{"compound": "reaction BC* → B* + C* on Si-terminated tetragonal MoSi2(112)", "method": "harmonic transition-state theory on r2SCAN+rVV10//rev-vdW-DF2", "remark": "the same calculation in rev-vdW-DF2 missed its lab check on barriers; the surface itself rearranges; an adsorbed atom has sunk below the surface; the saddle has no imaginary mode on a rigid slab", "log10 kb (s⁻¹ per site, unit coverages) at 300 °C": 2.9}
{"compound": "gas-phase dissociative ionization e⁻ + InH(OMe) → In(OMe)⁺ + H + 2 e⁻", "method": "CCSD(T)//ωB97X-D3(BJ)", "remark": "not checked against measurements", "minimum energy thermochemically required for the reaction at 0 K [eV]": 9.20}
{"compound": "Si₂N₂O", "space_group": "Cmc2₁, orthorhombic", "system": "fluorine–vacancy complex (FO–VN), charge +1, spin 1/2, about C1 symmetry, nucleus: Si with 1 O at 1.61 Å and 2 N at 1.70 to 1.73 Å, with the most spin", "method": "r2SCAN on HSE06 geometries", "remark": "this charge is never the stable one", "Voronoi atomic spin population ρ [electrons]": 0.246}
{"compound": "isolated system of one neutral iron atom and one neutral iridium atom", "system": "classical trajectories on the repulsive branch of the lowest potential curve found, at the stated c.m. energy", "method": "scalar-relativistic CCSD(T)", "remark": "not checked against measurements", "momentum-transport cross section for collisions at 100 eV [Å²]": 4.02}
{"compound": "polar orthorhombic (Pca21) Hf₀.₅Zr₀.₅O₂ with Ti on 6.25% of the cation sites", "system": "polar-phase (111) in-plane lattice, ε∥ = 0%, this phase in its lowest-energy epitaxial orientation, single quasirandom Hf₁₅Zr₁₅Ti₂O₆₄ supercell", "method": "r2SCAN", "remark": "not checked against measurements", "energy relative to the polar orthorhombic Pca2_1 film [meV per formula unit]": 0.0}
{"compound": "gas-phase reaction Pt(CH3)3Cp → Pt(CH3)3 + Cp", "method": "PBE0-D3(BJ)", "remark": "not checked against measurements", "reaction enthalpy at 298 K [kJ/mol]": 296.9, "molar reaction entropy at 298 K, 1 bar [J/(mol K)]": 209}
{"compound": "β-Si3N4", "space_group": "P63/m", "system": "Al on Si's site next to C on Si's site, charge 0, spin 1/2, about C1 symmetry, nucleus: Al with 4 N at 1.81 to 1.93 Å, part of the defect, 3.33 Å from the atom with the most spin", "method": "DD-PBE0 on HSE06 geometries", "remark": "the isotropic part lacks core polarization", "²⁷Al Fermi contact coupling A_iso [MHz]": -4.10, "²⁷Al dipolar hyperfine coupling b (A∥ = a_iso + 2b) [MHz]": 0.47}
{"compound": "FeAl₆", "space_group": "Cmcm, orthorhombic", "system": "r2SCAN cell and atomic positions, with c > a > b", "method": "LAK + Boltzmann transport with a constant mean free path", "remark": "not checked against measurements", "orbital magnetoresistance with the field perpendicular to the current (three-axis average, field × mean free path = 100 T nm) [%]": 3.0, "orbital magnetoresistance with the field perpendicular to the current (three-axis average, field × mean free path = 1000 T nm) [%]": 79, "orbital magnetoresistance with field parallel to current (average of three axes, B times mean free path = 100 T nm) [%]": 1.7, "orbital magnetoresistance with field parallel to current (average of three axes, B times mean free path = 1000 T nm) [%]": 22}
{"compound": "clean Co(0001)", "system": "reaction aniline → C6H6N* + H* (by C-H scission), 0.84 nm² surface unit cell", "method": "rev-vdW-DF2//r2SCAN+rVV10", "remark": "r2SCAN+rVV10 missed its lab check on barriers", "barrier height measured from the adsorbed state [eV]": 0.95, "energy of the transition state with respect to the separated reactants [eV]": -0.86}
{"compound": "CH₃-terminated α-cristobalite SiO₂(101) (4.9 Si-CH₃/nm²)", "system": "O atom (in CO; bonded to C) of reacted CO (turned into C2H3O (with CH3 from the slab, on Si)), adsorbate coverage of 0.61 per nm²", "method": "PBEsol ΔSCF on r2SCAN+rVV10 geometries", "remark": "its lab check passed, but had no case like this; other products may be lower", "O 1s XPS binding energy referred to the vacuum level of the surface before adsorption and calibrated to a single measured peak [eV]": 536.85, "XPS chemical shift of O 1s from the substrate component [eV]": 0.06}
{"compound": "yttrium–titanium co-doped tetragonal HfO₂ (P42/nmc), on 12.5% and 6.25% of cation sites respectively, with 3.12% of O sites vacant as compensation", "system": "zero pressure, one Hf₂₆Y₄Ti₂O₆₂ SQS", "method": "r2SCAN+rVV10", "remark": "the tetragonal cell is distorted, and is tetragonal only on average", "effective CN of O": 3.4, "average first-shell bond length of O [Å]": 2.136}
{"compound": "a-Ga₂O₃", "system": "nearest metal to an H on metal at interstitial H (charge -1)", "method": "r2SCAN ΔSCF", "remark": "not checked against measurements; a learned potential made the glass; without the cell's charged background, about 0.2 eV higher per unit of positive charge; some sites aren't minima in HSE06; some sites include a lasting rearrangement of the glass; most sites probably have a lower form", "mean Ga 2p core-level binding-energy shift over 16 Ga sites (relative to the Ga mean in the defect-free film) [eV]": -0.34, "Ga 2p binding energy minus its mean value in the defect-free film (minimum over 16 Ga sites) [eV]": -0.88, "ΔBE(Ga 2p) relative to the Ga mean in the defect-free film (max of 16 Ga sites) [eV]": 0.12, "Ga 2p core-level binding energy shift relative to the Ga average in the defect-free film, averaged over the 9 sites bonded to 3 O and 1 H [eV]": -0.20, "Ga 2p core-level binding energy shift relative to the Ga average in the defect-free film, averaged over the 6 sites bonded to 4 O and 1 H [eV]": -0.47}
{"compound": "unsupported 5-cation-layer ZrO₂ (111) slab cleaved from the cubic Fm-3m phase", "system": "in-plane lattice relaxed, with areas as cut, bare, held to its symmetry", "method": "r2SCAN+rVV10", "remark": "not checked against measurements; keeps its phase only while its symmetry is held", "effective coordination number in cation layer 1 from the surface, averaged over both faces": 7.0, "effective coordination number in cation layer 2 from the surface, averaged over both faces": 8.0, "effective coordination number in cation layer 3 from the surface, averaged over both faces": 7.9}
{"compound": "amorphous In-Zn oxide (In:Zn = 1:1)", "system": "O atom (bonded to 4 Zn; 2.47 Å from the defect) at interstitial H (charge -1; as H on metal; nearest metals In at 1.8 Å, Zn at 2.3 Å, Zn at 2.7 Å, Zn at 2.9 Å and Zn at 3.0 Å)", "method": "LAK on r2SCAN geometries", "remark": "such values missed their lab check; a learned potential made the glass; usually not the lowest form at this charge; includes a lasting rearrangement of the glass", "nuclear quadrupole coupling constant C_Q of ¹⁷O [MHz]": -3.00}
{"compound": "loss of one H atom from adsorbed CH₃C(C)C(CH₃)CHO to the Ru(101̄5) surface, leaving CH₃C(C)C(CH₃)CO* and H*", "method": "rev-vdW-DF2", "remark": "this method missed its lab check", "forward activation barrier from the adsorbed reactant [eV]": 0.57}
{"compound": "the gas-phase dissociative ionization e⁻ + Ti(NEtMe) → Ti + NEtMe⁺ (rearranged) + 2 e⁻", "method": "CCSD(T)//ωB97X-D3(BJ)", "remark": "not checked against measurements; a ground state's spin is unsure", "minimum energy thermochemically required for the reaction at 0 K [eV]": 8.05}